Simulation summary

Crystal & Space group & System & Functional & Result \\
\hline
orthorhombic Pb$_3$IF$_5$ & Pmn2$_1$, #31 & - & GGA-PBE & density 7.51 g/cm³; energy above competing phases 49 meV/atom; cohesive energy 3.81 eV/atom \\
CrB3P5 & P3m1 & compare: mixture & RPBE against the same mixture & energy in RPBE above the mixture of its competing phases 32 meV per atom \\
Ba(NH2)2 & C2/m & gap: G0W0, wavelength: 589, thickness: 500 & r2SCAN with independent particles and G0W0's gap, at 589 nm & refractive index at 589 nm, if that lies below the direct gap 1.65; birefringence at 589 nm, if that lies below the direct gap 0.094 \\
hexagonal MnPbCs$_2$F$_6$ & P6$_3$/mmc, #194 & - & r2SCAN+U & net magnetic moment 0.00 μB per atom \\
Co2IrGa2 & P4/mmm & - & LDA & density 12.58 g/cm³; states at Fermi level 0.82 per eV per atom \\
orthorhombic GaCa$_3$As$_3$ & Cmce, #64 & - & r2SCAN+rVV10 & volume 24.9 Å³ per atom \\
cubic KF (potassium fluoride) & Fm$\bar{3}$m, #225 & - & r2SCAN+U & net magnetic moment 0.00 μB per atom \\
orthorhombic Zn$_4$PtMg$_3$Ba$_2$ & Pmm2, #25 & - & r²SCAN & net magnetic moment 0.00 μB per atom \\